Simulation summary

formula  symmetry  case  experimental value  method  remark  low-frequency dielectric constant
KRbAl<sub>2</sub>O<sub>4</sub>  I-4, tetragonal  -  -  GGA-PBEsol  -  9.5
orthorhombic ZrMo<sub>2</sub>O<sub>8</sub>  -  +2% uniaxial strain along [010]  -  GGA-PBEsol  -  12.1
FrCsAt<sub>2</sub>  P4/mmm, tetragonal  -  -  r²SCAN  -  7.5
B3 AlAs  -  +2% biaxial strain in the (111) plane, other dimensions held  unstrained AlAs (zincblende, F-43m): static permittivity = 10.1 (300 K)  GGA-PBEsol  -  12.0
CaIn<sub>2</sub>Te<sub>4</sub>  I-4, tetragonal  -  -  GGA-PBEsol  -  15.5
Cs<sub>2</sub>AgAs  Cmcm, orthorhombic  +1.5% biaxial strain in the (001) plane  -  GGA-PBEsol  doubtful  13.2
BaCu<sub>2</sub>S<sub>2</sub>  I4<sub>1</sub>/amd, tetragonal  -  -  r²SCAN  -  11.6
Li<sub>3</sub>Zr<sub>3</sub>Pd<sub>2</sub>PtGa<sub>3</sub>  Imm2, orthorhombic  -  -  GGA-PBEsol  doubtful  26.4
Li<sub>2</sub>LuBiTe<sub>4</sub>  P2/m, monoclinic  -  -  GGA-PBEsol  -  37.3
ordered MgSe<sub>0.5</sub>Te<sub>0.5</sub>  R-3m, rhombohedral  -  -  GGA-PBEsol  -  20.5
ordered Cs<sub>1.5</sub>Rb<sub>0.5</sub>Se  P-4m2, tetragonal  -  -  GGA-PBEsol  -  6.7
NaScOsH6  F-43m  -  -  PBEsol+D3(BJ)  -  14.8